Calculated properties

formula; space group; system; theory; remark; result
monoclinic hafnium oxide; P21/c, monoclinic; interstitial lithium atom, under the most favorable growth conditions for the defect; r²SCAN with HSE06 band edges; further charges may be stable; defect formation energy at mid-gap -0.41 eV
Ta2B; I4/mcm; (100) surface, ending in Ta over B; r2SCAN; -; mean in-plane tensile surface stress 2.7 N/m